Ta2NbAu6Ga3 in Cmmm | r²SCAN (remark: doubtful: the cell and its end members may not have kept one structure) | energy of mixing ΔE_mix (reference states: NbAu₂Ga and TaAu₂Ga, both in space group P4/mmm): -0.714 meV per atom